{"formula": "IrO2", "sg": "P42/mnm", "case": "dissolved Si, rich limits set by the pure elements or spontaneous vacancies, ignoring other compounds", "xc": "r²SCAN", "remark": "not checked against measurements", "equilibrium activation energy of diffusion as an interstitial, from its most stable site (Ir-rich) [eV]": 6.01, "equilibrium activation energy of diffusion as an interstitial, from its most stable site (O-rich) [eV]": 8.87}
{"formula": "Ti (titanium)", "sg": "P6_3/mmc", "case": "Be solute", "xc": "r²SCAN", "remark": "this method missed its lab check", "equilibrium activation energy of diffusion as an interstitial, from its most stable site [eV]": 1.88}